Computed values

| crystal | symmetry | system | method | remark | mean electron mass [m_e] | experimental value |
|---|---|---|---|---|---|---|
| Pb3ZrSn2O9 | P4mm | - | GGA-PBE | - | 0.35 | - |
| Pb2SbBr | P3m1 | - | DFT-LDA | - | 0.38 | - |
| B4N3P | Imm2 | - | GFN1-xTB (tight binding) | doubtful | 0.74 | - |
| PtS2 | - | two-dimensional crystal, biaxially strained in plane by +2% | r²SCAN | - | 0.41 | - |
| Cs2Au2I3Cl3 | Fmm2 | -3.6% uniaxial strain along [001] | GGA-PBE | - | 0.21 | - |
| Y2Ga5N7 | R-3m | - | DFT-LDA | - | 0.26 | - |
| PbAl2HfO6 | P4/mmm | pressurized to 4 GPa | GGA-PBE | - | 0.52 | - |
| wurtzite CuCl | - | ε = +1.6% along [1-100], all other strain components zero | r2SCAN+D3(BJ) | - | 0.27 | unstrained CuCl (phase not stated): electron mass 0.43 m_e (derived from exciton-electron collision model and exciton reduced mass 0.39, H-band luminescence shift) |
| ScCu2GaO4 | C2/m | - | GGA-PBE | - | 0.48 | - |
| Li2TiWO6 | Pmm2 | - | r²SCAN | doubtful | 0.59 | - |
| Ba2ScNbO6 | P4/mmm | +3% uniaxial strain along [110], other dimensions held | GGA-PBEsol | doubtful | 0.44 | - |
| gamma-HMnO2 | P21/c | - | GGA-PBEsol | - | 1.53 | - |
| CuScSi2O6 | C2/c | - | GGA-PBEsol | - | 0.77 | - |
| Li4PH | I41/a | - | GGA-PBE | - | 0.35 | - |
| RbYHf2O6 | P4/mmm | - | GGA-PBE | - | 0.53 | - |
| KTaS3 | R3m | - | TPSS | - | 0.48 | - |
| InGa4AlN6 | P3m1 | - | mBJ | - | 0.26 | - |
| ScSi2NbO8 | I-4m2 | - | GGA-PBEsol | - | 1.88 | - |
| BaSrIn2O5 | Cc | ε = +1.5% along [100], all other strain components zero | PBEsol+D3 | - | 0.24 | - |
| GaAl2Sb3 | I-4m2 | - | r²SCAN | - | 0.12 | - |
| ordered Cd0.2Mg0.8O | I-4m2 | -0.8% (001) biaxial strain | r²SCAN | - | 0.41 | - |
| Pb2ZrTiO6 | P4mm | +2.4% biaxial strain in the (001) plane, other dimensions held | GLLB-SC | doubtful | 1.19 | - |
| ZnSnO2 | P4mm | - | PBE+D3(BJ) | doubtful | 0.32 | - |
| LaAgSeTe | P2_1/c | - | GGA-PBE | - | 0.27 | - |
| GaAlWO6 | P-42_1m | - | r²SCAN | - | 0.78 | - |
| AlB3N4 | Imm2 | pressurized to 8 GPa | PBE+D3 | - | 0.41 | - |
| HfZr2SiO8 | Amm2 | - | r2SCAN+rVV10 | - | 0.84 | - |
| ordered Ge0.25Si0.75O2 | C2/m | +0.5% (001) biaxial strain | GGA-PBEsol | - | 0.44 | - |
| ordered WS0.75Se1.25 | P3m1 | +2% (0001) biaxial strain | rev-vdW-DF2 | - | 0.42 | - |
| Zr2SiN4 | I-42d | - | GGA-PBE | - | 0.66 | - |
| KTlAl2F8 | Cmmm | - | RPBE | - | 0.83 | - |
| ordered Hf0.75Zr0.25Se2 | P-42m | - | mBJ | - | 0.32 | - |